Computed values

r2SCAN shifted to the HSE06 gap run on LaSc(PO4)2 (P-3m1) finished: refractive index for 589 nm light polarised normal to the c axis = 1.73, refractive index at 589 nm for light polarized along c = 1.77
r2SCAN run on Fe3ZnAl4 (P4/mmm) finished: G-modulus = 80.1 GPa, tensile modulus = 199 GPa, Poisson coefficient = 0.24, density = 5.39 g/cm³, hydrostatic bulk modulus = 127 GPa, universal elastic anisotropy (A_U) = 0.85